Q: What does BEEF-vdW give for Ti3Ge (I4/mmm)?
A: The density of states within about 0.2 eV of the Fermi energy is 1.014 states/eV per atom, the ⟨v_F⟩ is 2.427 10⁵ m/s, the G_H is 64.00 GPa, the Hill-averaged Young's modulus is 163.9 GPa, the elastic stiffness coefficient c11 is 171.4 GPa and the elastic stiffness coefficient c12 is 127.0 GPa.

Q: What does r2SCAN+rVV10 give for Zr3C2 (R-3m) (in the Ta3C2 lattice)?
A: The density of states within about 0.2 eV of the Fermi energy is 0.365 states/eV per atom.

Task: estimate the HSE06 hybrid DFT result for InVHfN (P-3m1).
Answer: density of states within about 0.2 eV of the Fermi energy 0.312 states/eV per atom

Task: estimate the DFT-LDA result for InAg5 (R32).
Answer: density of states within about 0.2 eV of the Fermi energy 0.284 states/eV per atom

Q: What does DFT-LDA give for SnCu3 (P6_3/mmc) (+1% isotropic strain within the (0001) plane)?
A: The density of states within about 0.2 eV of the Fermi energy is 0.278 states/eV per atom, the E_strained − E_unstrained is 1.576 meV atom⁻¹ and the mean in-plane stress σ_∥ (positive = tensile) is 1.780 GPa.

Q: What does rev-vdW-DF2 give for Nb (Cccm)?
A: The density of states within about 0.2 eV of the Fermi energy is 1.103 states/eV per atom.

Q: What does DFT (PBEsol) give for AlIn3Sb2As2 (R3m)?
A: The density of states within about 0.2 eV of the Fermi energy is 0.039 states/eV per atom.

Task: estimate the DFT (PBEsol) result for WV3 (P4/mmm).
Answer: density of states within about 0.2 eV of the Fermi energy 1.385 states/eV per atom, ⟨v_F⟩ 3.975 10⁵ m/s, direction-averaged Drude plasma frequency 7.620 eV, ab-plane unscreened plasma frequency 7.546 eV, Drude plasma energy ħω_p along the c axis 7.766 eV and ρ_0λ averaged over transport directions 4.308 10⁻¹⁶ Ω m²

Q: What does DFT (PBEsol) give for In2GaAsBi2 (Imm2) (in the In2GaAsSb2 lattice)?
A: The density of states within about 0.2 eV of the Fermi energy is 0.100 states/eV per atom.

Q: What does WC give for Al3Ta (P4/mmm)?
A: The density of states within about 0.2 eV of the Fermi energy is 0.400 states/eV per atom and the ⟨v_F⟩ is 6.049 10⁵ m/s.

Q: What does DFT-LDA give for Ta5Ru (C2/m) (+3% uniaxial strain along [010])?
A: The density of states within about 0.2 eV of the Fermi energy is 0.686 states/eV per atom.

Task: estimate the HSE06 hybrid DFT result for Mo2HfC3 (P-3m1).
Answer: density of states within about 0.2 eV of the Fermi energy 0.453 states/eV per atom